{"formula": "gas-phase dissociation BMe2(NSi2H6) → BMe2 + NSi2H6", "xc": "B2GP-PLYP-D3(BJ)//ωB97X-D3(BJ)", "remark": "not checked against measurements", "bond dissociation energy at 0 K [eV]": 5.77}
{"formula": "amorphous InGaZnO4 with one O atom replaced by F", "case": "original site bonds O–Ga 1.86 Å, O–Zn 1.97 Å, O–In 2.21 Å, E_F = E_CBM, chemical potentials from ½F2 and ½O2", "xc": "hybrid DFT (HSE06)", "remark": "a learned potential made the glass; not checked against measurements; one site in one model; includes a lasting rearrangement of the glass", "defect formation energy E^f[X^q] for q = -1 [eV]": 0.95}
{"formula": "interface-adjacent O vacancy for o-Hf0.5Zr0.5O2(100) on a-SiO2", "case": "1.8 Å into the amorphous SiO2 from interface 1, total charge 0, reaction: Si-Si + a free H atom → Si• + H-Si, or a bridge of H", "xc": "DFT (r2SCAN)", "remark": "one path at one site in one model; an end point may not be fully relaxed; may include a change elsewhere in the stack; the path dips below its end; not checked against measurements", "energy of the final state relative to the neutral site alone and a free H atom [eV]": -0.48}
{"formula": "gas-phase dissociative electron attachment e⁻ + BMe2(OiPr) → BMe2 + OiPr⁻", "xc": "r²SCAN-D4//ωB97X-D3(BJ)", "remark": "not checked against measurements", "thermodynamic threshold (T = 0 K) [eV]": 3.87}
{"formula": "clean ruthenium (0001) surface", "case": "reaction MoCl4* → MoCl3* + Cl* (further dissociation; following MoCl5 → MoCl4* + Cl*; the grafted Mo is bonded to one Ru of the surface), periodic surface cell, 1.01 nm²", "xc": "rev-vdW-DF2//r²SCAN+rVV10", "remark": "not checked against measurements; other bonds change too", "E_rxn [eV]": -0.55}
{"formula": "a-Ga2O3", "case": "Ga atom (bonded to 5 O; 3.09 Å from the defect) at an O vacancy holding one H (charge -1; as H on metal; the missing O was bonded to 3 Ga; nearest metals Ga at 1.6 Å, Ga at 1.6 Å, Ga at 2.1 Å, Ga at 3.3 Å and Ga at 3.4 Å)", "xc": "DFT (r2SCAN)", "remark": "such values missed their lab check; a learned potential made the glass; metals trap two of the electrons, and in HSE06 such forms are almost never as stable as charge +1; the sign means little, as η is near 1", "⁷¹Ga quadrupolar coupling constant C_Q [MHz]": -9.7, "asymmetry parameter η of the electric field gradient tensor": 0.97}
{"formula": "rearranged form of amorphous Si3N4 with NH2 and NH, after adsorbing 3.4 HCl per nm²", "case": "removal of one surface atom as SiCl4(g), 1.16 nm² cell", "xc": "rev-vdW-DF2//r²SCAN+rVV10", "remark": "not checked against measurements; a rebuilt layer, which a real surface needn't reach; an upper bound; one patch of a glass that a learned potential made", "energy of removal at the most favourable site found, using surface ligands where any are needed [eV]": 4.37}
{"formula": "dissociative attachment process e + ICl3 → Cl⁻ + ICl2 in the gas phase", "xc": "r²SCAN-D4//ωB97X-D3(BJ)", "remark": "not checked against measurements", "thermodynamic threshold (T = 0 K) [eV]": -1.97}
{"formula": "hydroxyl-covered monoclinic HfO2(-111) with OH densities of 2.3 nm⁻² (terminal) and 2.3 nm⁻² (bridging)", "case": "O atom (bonded to C, and to Hf of the surface) of intact adsorbed acetone, adsorption density 0.76 nm⁻²", "xc": "HSE06 ΔSCF on r²SCAN+rVV10 geometries", "remark": "its lab check passed, but had no case like this; a bond of the surface opens", "O 1s core ionization energy (relative to the vacuum level of the surface with no adsorbate, calibrated using one experimental peak) [eV]": 535.99, "O 1s core-level shift with respect to the substrate line [eV]": 0.80}
{"formula": "amorphous oxide with a metal composition of In:Ga:Zn = 5:1:6", "case": "O atom (bonded to 1 Ga and 3 Zn; 3.87 Å from the defect) at an O vacancy (charge +2; the missing O was bonded to 1 In, 1 Ga and 2 Zn; nearest metals Zn at 2.0 Å, Ga at 2.1 Å, In at 2.3 Å, Zn at 2.8 Å and Zn at 3.0 Å)", "xc": "LAK on r²SCAN geometries", "remark": "such values missed their lab check; a learned potential made the glass", "¹⁷O quadrupole coupling constant (C_Q) [MHz]": 3.83}
{"formula": "amorphous SiO2 with 4.1 OH per nm²", "case": "reaction O-H* + TiCl4 → O-TiCl3* + HCl at a full inhibitor layer of bis(dimethylamino)dimethylsilane (bound by SiMe2(NMe2)2 + H* → SiC4H12N* + C2H7N; 2.1 per nm²), less one molecule per cell,, 1.45 nm² cell, gas at 10 Pa", "xc": "transition-state theory on r²SCAN+rVV10", "remark": "not checked against measurements; a higher saddle may lie on the way; an unconfirmed saddle; one patch of a glass that a learned potential made; the reference layer relaxed to a lower form; the slab has a lower form; with estimated vibrations", "log10 of the net rate per site in s⁻¹ at 150 °C, ignoring competing reactions": 0.9, "log10 of the net rate per site in s⁻¹ at 250 °C, ignoring competing reactions": 0.7, "log10 of the net rate per site in s⁻¹ at 350 °C, ignoring competing reactions": 0.6}
{"formula": "otherwise H-covered InN(0001)", "case": "reaction Al(CH3)3(g) + NH2* → NH(Al(CH3)2)* + CH4(g) (exchange with a surface group; the two bonds swap partners) at a surface In atom, H on three top atoms in four, a neighbouring In bears H, 1.30 nm² cell", "xc": "transition-state theory on HSE06-D3(BJ)//r²SCAN+rVV10", "remark": "not checked against measurements; other bonds change too; the surface rearranged as it relaxed", "log10(rate/s⁻¹) per free site from the gas at 1 Torr, 400 °C": 2.7, "log10(rate/s⁻¹) per free site from the gas at 1 Torr, 550 °C": 2.3, "log10(rate/s⁻¹) per free site from the gas at 1 Torr, 700 °C": 2.1}